First-principles data

Sc4Rh2PdCu (space group R-3m) | r²SCAN | Rh-site Vzz -0.68 ×10²¹ V/m² | rhodium electric field gradient (EFG) asymmetry parameter 0.00 | Pd-site Vzz -0.77 ×10²¹ V/m² | palladium electric field gradient (EFG) asymmetry parameter 0.00 | Pd quadrupolar coupling constant CQ (absolute value) 12.2 MHz | highest ν_NQR(Pd) 3.67 MHz
FeSnSbO6 (space group P-31c) | r2SCAN+U | Fe-site Vzz 0.36 ×10²¹ V/m² | iron electric field gradient (EFG) asymmetry parameter 0.00 | Sn-site Vzz 6.59 ×10²¹ V/m² | tin electric field gradient (EFG) asymmetry parameter 0.00 | Sb-site Vzz 4.71 ×10²¹ V/m² | antimony electric field gradient (EFG) asymmetry parameter 0.00